Calculated properties

Q: What does HISS give for O vacancy with added N near the amorphous ZrO<sub>2</sub>/amorphous Al<sub>2</sub>O<sub>3</sub> interface (0.1 Å deep in a-Al<sub>2</sub>O<sub>3</sub>, measured from interface 1) (remark: one site in one model; a metastable level in HSE06; the defect moves or rebonds away from this site; includes a wider rearrangement of the stack; its depth differs with its charge; the same calculation in HSE06 missed its lab check)?
A: The Fermi level above the amorphous ZrO<sub>2</sub> VBM at which charge states +3 and +2 have equal formation energy is 2.32 eV and the Fermi level above the amorphous ZrO<sub>2</sub> VBM at which charge states +2 and +1 have equal formation energy is 2.08 eV.